Task: estimate the PBEsol result for Li2CaSnS4 [Pmn21].
Answer: least principal strain coefficient in a field along the polar axis -30.0 pC/N, largest coupling of a shear thickness vibration 37.7 %, largest transverse coefficient e31,f of a clamped film 1.28 C/m² and largest harvesting figure e31,f²/ε 15.8 GPa

Q: What does PBEsol give for NaBiTe2O8 [C2]?
A: The least principal strain coefficient in a field along the polar axis is -1.4 pC/N, the largest coupling of a shear thickness vibration is 7.6 %, the largest transverse coefficient e31,f of a clamped film is 0.98 C/m² and the largest harvesting figure e31,f²/ε is 7.7 GPa.